First-principles data

LDA predicts that wurtzite ZnO [P63mc] has an average electron effective mass of 0.15 m₀. Measurements on ZnO (P63mc) find an electron mass of 0.28 m_e (hexagonal (C6v), single crystal).
LDA gives α-BeSO4 an average electron effective mass of 0.61 m₀.
r2SCAN+SOC predicts that GaAl2N3 [P3m1] has an average electron effective mass of 0.26 m₀.
WC predicts that trigonal CsAu3Te2 (cesium gold telluride) [P-3m1, No. 164] has an average electron effective mass of 0.25 m₀.